a-In–Ga–Zn–O with cation ratio In:Ga:Zn = 5:1:6, O atom (bonded to 2 In and 3 Zn; 3.75 Å from the defect) at interstitial H (charge -1; as a hydroxyl; nearest metals Zn at 2.1 Å, In at 2.4 Å, Zn at 2.5 Å, Zn at 2.6 Å and Zn at 2.9 Å)
functional: HSE06 on r2SCAN geometries
remark: such values missed their lab check; a learned potential made the glass; the structure isn't a minimum in HSE06; it may ionize in a larger cell; metals trap two of the electrons, and in HSE06 such forms are almost never as stable as charge +1; includes a lasting rearrangement of the glass
¹⁷O quadrupole coupling C_Q (eQV_zz/h): -1.16 MHz

amorphous In-Ga-Zn oxide (In:Ga:Zn = 3:1:2), O atom (bonded to 1 In and 2 Zn; 2.31 Å from the defect) at interstitial H (charge -1; as a hydroxyl; nearest metals Zn at 2.4 Å, Zn at 2.4 Å, Zn at 2.6 Å, In at 2.6 Å and In at 2.7 Å)
functional: LAK on r2SCAN geometries
remark: such values missed their lab check; a learned potential made the glass; it may ionize in a larger cell; metals trap two of the electrons, and in HSE06 such forms are almost never as stable as charge +1
¹⁷O quadrupole coupling C_Q (eQV_zz/h): 4.27 MHz